Computed values

HSE06 with spin-orbit coupling where it matters, at 300 K run on AgGa2AsSe2 in I-4m2 finished: valence-band DOS effective mass md* from HSE06 = 0.42 m_e
r²SCAN+rVV10 run on W finished: E_form = 0.00 eV/atom
r²SCAN+rVV10, against HSE06's band edges run on monoclinic Cd2 Mg1 Te3 in Cc, interstitial beryllium atom (Beᵢ) finished: donor CTL below the CB minimum = 0.59 eV, depth of the defect's deepest level from the nearer band edge = 0.59 eV
r²SCAN+rVV10 run on monoclinic Ca2 Ge1 Zn5 in P2₁/m finished: net magnetization = 0.00 μB per atom
r²SCAN+D4 run on Bi3SbS6 in P21/m, (10-3) surface finished: surface energy = 0.29 J m-2
r2SCAN run on cubic Bi2 Ca3 Ge3 O12 in Ia-3d finished: E_form = -2.20 eV/atom
r2SCAN run on V2WOs in Fm-3m, (311) surface finished: surface energy = 3.60 J m-2
r²SCAN+rVV10 run on tetragonal Co4 Sm1 Sn6 (112) surface in I-42m finished: surface energy = 1.30 J m-2
PBEsol run on Pd5B in P21/c finished: bulk modulus = 193 GPa
r2SCAN run on tetragonal Ag1 Ti2 in I4/mmm, face: (0 0 1) finished: ⟨γ⟩_Wulff = 1.85 J m-2, Wulff area fraction of the main facet family = 28 %, flatness of the Wulff polyhedron = 1.32, elongation of the equilibrium crystal shape = 1, Wulff crystal sphericity = 0.95, 5 nm particle formation energy = 0.205 eV/atom
HSEsol run on tetragonal Ag8 Al8 Cd15 S32 Sn1 in I-4 finished: average volume per atom = 22.9 Å^3/atom
r2SCAN run on cubic Ir1 Si1 Y1 in P2₁3 finished: rms electron velocity at the Fermi level = 5.06 10⁵ m/s, plasma frequency along the a axis = 2.81 eV, plasma energy along the b direction = 2.81 eV, ωp (E ∥ c) = 2.81 eV
r²SCAN+rVV10 run on Zn2InBi5 in Cm, (110) surface finished: surface energy = 0.49 J m-2
r2SCAN run on cubic Mo3 N1 Zn2 (110) surface in P4₁32 finished: work function φ = 4.40 eV
r2SCAN run on tetragonal Cu4 P2 Sm1 in P4₂/mnm finished: E_form = -0.60 eV/atom
r2SCAN run on cubic Ga1 Sb31 Sc32 in Im-3m, spin polarisation off finished: theoretical energy band gap = 0.00 eV
r2SCAN run on V64BC15 in I-4m2, no spin finished: E_form = -0.24 eV/atom
r²SCAN+rVV10 run on tetragonal Se1 Si1 Th1 in I4/mmm finished: E_form = -1.37 eV/atom
r2SCAN run on tetragonal Pd1 Ti1 Zr1 in P4/nmm finished: ⟨γ⟩_Wulff = 1.84 J m-2, flatness of the Wulff polyhedron = 1.06, elongation of the equilibrium crystal shape = 1, Wulff crystal sphericity = 0.96, 5 nm particle formation energy = -0.193 eV/atom
r²SCAN+rVV10 run on tetragonal Hg1 K2 Sn1 Te4 in I-42m, temperature: 300 finished: κL along c at 300 K (r2SCAN-BTE) = 1.11 W/mK
r2SCAN run on triclinic Ba24 Mo7 O48 Zr1 in P1 finished: bulk modulus = 90 GPa
r2SCAN run on trigonal Co1 Cu3 Ga6 (11-20) surface in P3m1 (remark: on (11−20), N next to Co and Ga, H to Co and Cu) finished: r2SCAN dissociative adsorption energy of NH₃ (adjacent fragments) = -0.39 eV
r2SCAN run on tetragonal Al2 Cr3 Mn1 in P4mm finished: calculated density = 5.37 g/cm^3, energy above the convex hull of competing phases = 49 meV per atom, energy of cohesion = 3.63 eV/atom, N(EF) = 0.44 per eV per atom
r²SCAN+rVV10 run on orthorhombic C1 O1 (010) surface in Pnma finished: surface energy = 0.06 J m-2